[r2SCAN+rVV10] Ba2WO3F4 (Cc): modulus of rigidity (G) = 32 GPa, elastic modulus = 84 GPa
[r2SCAN] Ca4TiSn3O12 (R3c): V/N = 12.3 Å³/atom
[r2SCAN] PaCoSi (Pnma): density ρ = 10.28 g/cc, energy above the lowest-energy combination of other phases = 13 meV per atom, cohesive energy (E_coh) = 5.81 eV/atom, electronic DOS g(E_F) = 0.15 per eV per atom
[r2SCAN] SiTe2 (Ibam): density ρ = 4.17 g/cc, energy above the lowest-energy combination of other phases = 25 meV per atom, cohesive energy (E_coh) = 3.15 eV/atom [measured: SiTe2 (CdI2 type, P-3m1): density 4.39 g/cm³ (pycnometry)]
[r2SCAN] RbB4CN3 (Pmma): V/N = 14.2 Å³/atom
[PBEsol] Zr24AsO47 (P1): maximum on-site magnetic moment = 0.23 Bohr magnetons, spontaneous magnetization = 0.00 T, min(E_non-FM) − E_FM = -4 meV per magnetic atom
[r2SCAN] BaIn4O7 (Cmcm): compression modulus = 135 GPa
[r2SCAN] quartz-type germanium(IV) oxide: density ρ = 4.26 g/cc, energy above the lowest-energy combination of other phases = 58 meV per atom, cohesive energy (E_coh) = 4.95 eV/atom [measured: density 4.228 g/cm³ (α-quartz type, 298 K), cohesive energy 4.9094 eV per atom (hexagonal, 0 K)]
[r2SCAN] CoRuP2(001) (Pmn2_1), non-spin-polarized: specific surface energy = 1.63 J m-2
[r2SCAN+U, scaled to measurement] CaPbMgTeO6 (P21): r2SCAN+U-derived photon energy of Mn(II) emission = 1.99 eV
[r2SCAN] Fe6Ni16Si7 (Fm-3m), (110) surface: specific surface energy = 2.10 J m-2
[r2SCAN] CuNi14CoTh16N32 (Cm) (remark: the magnetic order is undecided): net spin moment = 0.04 μB/atom
[r2SCAN] La2WMoSb2O12 (P2_1): V/N = 15.1 Å³/atom
[an optimally tuned hybrid (PBE-based)] chalcopyrite AISe (I-42d): tuned percentage of short-range HF exchange = 30.9 %, mean-square spread of the Wannier orbital chosen for optimal tuning = 2.55 Å²
[r2SCAN] SrGdO2F (Pnma): V/N = 16.4 Å³/atom
[HSE06] germanium disulphide-II: calculated energy gap = 3.57 eV [measured: GeS2 (amorphous, glass): optical gap 3.2 eV (approximate)]